Within r2SCAN, Reuss's bound at 300 K, B3BeC2Tm2 in Pmc2_1, #26 is found to have a Reuss bulk modulus at 300 K by r2SCAN of 162.8 GPa.
Nd2Cd3Zn3Ge3 in P-62m was studied in r2SCAN, Reuss's bound at 300 K, where its Reuss bulk modulus at 300 K by r2SCAN equals 73.6 GPa.
BaLa2O2F4 in I4/mmm was studied in r2SCAN, Reuss's bound at 300 K, where its Reuss bulk modulus at 300 K by r2SCAN equals 89.2 GPa.
Within r2SCAN, Reuss's bound at 300 K, ordered Hf1.5Zr0.5NbAl in Pmmm, #47 is found to have a Reuss bulk modulus at 300 K by r2SCAN of 119.7 GPa.
AgO2Y in P6_3/mmc, #194 was studied in r2SCAN, Reuss's bound at 300 K, where its Reuss bulk modulus at 300 K by r2SCAN equals 110.6 GPa.
Sc2Fe3Co in P4332 was studied in r2SCAN, Reuss's bound at 300 K, where its Reuss bulk modulus at 300 K by r2SCAN equals 123.5 GPa.
Within r2SCAN, Reuss's bound at 300 K, Y2HfO5 in Cmcm is found to have a Reuss bulk modulus at 300 K by r2SCAN of 149.5 GPa.
Within r2SCAN+rVV10, Reuss's bound at 300 K, C6Na in P6/mmm, #191 is found to have a Reuss bulk modulus at 300 K by r2SCAN of 37.9 GPa.